Simulation summary

According to HSE06 on r²SCAN+rVV10 geometries, the antipolar Pbca phase of Hf0.5Zr0.5O2 with 6.25% cation-site Sc and 3.12% anion-site F substitution (zero stress, one Hf15Zr15Sc2O62F2 special quasirandom structure (SQS)) (remark: not checked against measurements) has a shift of the highest occupied level from its position in the polar Pca2_1 phase, using anion alignment of -0.11 eV and an E_CBM − E_CBM(polar Pca21 phase), aligned at the anions of -0.14 eV.
At the DD-r²SCAN level, P on O's site in monoclinic HfO2 (space group P21/c) (on the O site with 4 Hf neighbours at a mean 2.20 Å, net spin 1 μB at charge +4 and 0 μB at charge +3) (remark: it has rearranged away from the named sites; one charge is never the lowest (negative U); the host also self-traps holes; such values missed their lab check) shows a vertical transition energy for radiative hole capture, initial charge state +3 of 1.21 eV and a vertical absorption energy for exciting a valence band electron to the defect at charge +4 of 3.19 eV.
At the r2SCAN meta-GGA level, an O atom (bonded to 1 Ga and 2 Zn; 3.53 Å from the defect) at an O vacancy holding one H (charge -1; as H on metal; the missing O was bonded to 1 In, 1 Ga and 2 Zn; nearest metals Ga at 1.9 Å, In at 2.2 Å, Zn at 2.2 Å, Zn at 2.7 Å and Zn at 3.6 Å) in amorphous InGaZnO4 quenched at 270 K/ps (remark: not checked against measurements; a learned potential made the glass; it may ionize in a larger cell; metals trap two of the electrons, and in HSE06 such forms are almost never as stable as charge +1; without the cell's charged background, about 0.2 eV higher per unit of positive charge; with the core hole its sign may differ) shows an O 1s BE shift (initial state only) vs. mean O BE of the defect-free film of -0.32 eV and a defect-induced initial-state shift in the O 1s binding energy of the same atom of -0.25 eV.
At the a collision-limit estimate on ωB97M-V//PBE0-D3(BJ) level, the gas-phase reaction GaMe2 → GaMe + Me (remark: not checked against measurements) shows an upper-limit estimate of log10(k∞ / s⁻¹) at T = 200 °C of 1.6, an upper-limit estimate of log10(k∞ / s⁻¹) at T = 300 °C of 4.3 and an upper-limit estimate of log10(k∞ / s⁻¹) at T = 400 °C of 6.1.
At the transition-state theory on rev-vdW-DF2//r²SCAN+rVV10 level, TiCl4 adsorbed on a full inhibitor layer of aniline (bound by aniline → C6H6N* + ½ H2; 1.9 per nm²), less one molecule per cell, on bare Ru(0001) slab (1.57 nm² surface unit cell) (remark: not checked against measurements; with estimated vibrations) shows a kB T² d ln k_des/dT for molecular desorption at 250 °C of 2.84 eV, a log10 k_des (k_des in s⁻¹) for desorption of the intact molecule at 150 °C of -16.4, a log10 k_des (k_des in s⁻¹) for desorption of the intact molecule at 250 °C of -9.9 and a log10 k_des (k_des in s⁻¹) for desorption of the intact molecule at 350 °C of -5.5.
According to optB88-vdW//rev-vdW-DF2, the reaction Rh(cod)Cp(g) + 69/2 O3(g) → Rh(s) + 13 CO2(g) + 69/2 O2(g) + 17/2 H2O(g) (cod: 1,5-cyclooctadiene) (remark: this method missed its lab check, putting depositions too far uphill) has a ZPE-uncorrected reaction energy (electronic energies only) of -118.93 eV, a reaction free energy at 200 °C with each gas at 1 bar of -132.75 eV, a reaction free energy at 300 °C with each gas at 1 bar of -135.75 eV and a reaction free energy at 400 °C with each gas at 1 bar of -138.69 eV.
According to transition-state theory on ωB97M-V//r²SCAN+rVV10, the reaction O-H* + Ta(NMe2)5 → O-Ta(NMe2)4* + HNMe2 (Ta(NMe2)5 = pentakis(dimethylamido)tantalum) at a full inhibitor layer of acetic acid (bound by AcOH + OH* → C2H3O2* + H2O; 0.7 per nm²) on SiOCH model surface of methylated a-SiO2 (2.8 Si-CH3/nm², 1.4 OH/nm²) (1.45 nm² periodic slab, gas held at 10 Pa) (remark: not checked against measurements; one patch of a glass that a learned potential made; the slab may have a lower form; with estimated vibrations) has an Arrhenius activation energy for reaction from the adsorbed state (250 °C) of 0.94 eV, a log10 of the surface reaction rate constant relative to the adsorbed state, k in s⁻¹, T = 250 °C of 4.8, a log10 of the rate constant of the reverse reaction in s⁻¹ at 250 °C of 1.3 and a decadic logarithm of the reaction probability per incident molecule at 250 °C of -8.8.
According to scalar-relativistic ωB97M-V, an isolated pair of neutral Mg and Hf atoms (lowest electronic state found, head-on collision, by centre-of-mass energy) (remark: not checked against measurements) has a distance of closest approach at 300 eV of 0.756 Å, a distance of closest approach at 1000 eV of 0.536 Å and a distance of closest approach at 3000 eV of 0.3694 Å.
At the RPBE//rev-vdW-DF2 level, the reaction (CH3)3CNH2* + O* → (CH3)3CNH* + OH* on Mo(110) (remark: not checked against measurements) shows a ΔEr (each adsorbed species calculated separately) of 0.53 eV.
According to ωB97M-V//ωB97X-D3(BJ), gaseous TaCl5(PMe3) (name: pentachloro(trimethylphosphine)tantalum) has a weight of Cl-centered 3p orbitals in the vertical-ionization hole orbital of 39 %, a weight of P-centered 3p orbitals in the vertical-ionization hole orbital of 34 %, a weight of C-centered 2p orbitals in the vertical-ionization hole orbital of 8 %, a weight of P-centered 3s orbitals in the vertical-ionization hole orbital of 6 %, a weight of Ta-centered 5d orbitals in the vertical-ionization hole orbital of 5 % and a weight of H-centered 1s orbitals in the vertical-ionization hole orbital of 5 %.
According to rev-vdW-DF2, solid Ga(dmap)2(Me) (molecular solid crystallizing in P-1, primitive cell containing 2 formula units) has a calculated density of 1.340 g cm⁻³ and a lowest non-acoustic phonon frequency at the Gamma point of 31 1/cm.
At the ωB97M-V//ωB97X-D3(BJ) level, the gas-phase dissociation Se(iPr)Cl⁻ → Se(iPr) + Cl⁻ (remark: not checked against measurements) shows a 0 K dissociation energy of 0.58 eV.